1. gas-phase elimination of atomic chlorine from MoF2Cl⁺ yielding MoF2⁺: ωB97M-V//ωB97X-D3(BJ) (remark: not checked against measurements) dissociation energy at 0 K 3.56 eV
2. model SiOCH: methylated a-SiO2, 2.8 Si-CH3 nm⁻², 1.4 OH nm⁻², reaction O-H* + MoOF4 → O-MoOF3* + HF, A = 1.45 nm², P = 10 Pa: transition-state theory on optB88-vdW//r²SCAN+rVV10 (remark: r2SCAN+rVV10 missed its lab check on sticking probabilities; one patch of a glass that a learned potential made; the slab may have a lower form) log10 of the net rate per site in s⁻¹, ignoring competing reactions (150 °C) 0.4, log10 of the net rate per site in s⁻¹, ignoring competing reactions (250 °C) 0.2, log10 of the net rate per site in s⁻¹, ignoring competing reactions (350 °C) 0.0, log10 of the net rate per site in s⁻¹, ignoring competing reactions (450 °C) 0.0
3. zinc blende AlAs, Al-site Hf, defects of charge +1 at 1 × 10²⁰ cm⁻³, no scattering by free electrons or holes: HSE06 (partly with r²SCAN force constants) + T-matrix and Boltzmann transport (remark: the same calculation in r2SCAN missed its lab check on dopants that give free carriers; the defect's scattering is probably a little low) lattice thermal conductivity at 300 K (free paths limited by boundaries to 20 nm) 6.73 W/(m K), lattice thermal conductivity at 300 K (free paths limited by boundaries to 100 nm) 12.8 W/(m K), lattice thermal conductivity at 300 K (free paths limited by boundaries to 1000 nm) 19.5 W/(m K)
4. interstitial hydrogen in low-density amorphous InGaZnO4 (4.75 g/cm³), number of atoms: 168, sample index: 5: DD-PBE0 + transition-state theory with r²SCAN prefactors (remark: a learned potential made the glass; the activation energy is too high, to judge by measurements) log10 of the defect's diffusivity in cm²/s (charge +1, at 100 °C) -21.8, log10 of the defect's diffusivity in cm²/s (charge +1, at 200 °C) -17.4, log10 of the defect's diffusivity in cm²/s (charge +1, at 300 °C) -14.6, log10 of the defect's diffusivity in cm²/s (charge +1, at 400 °C) -12.6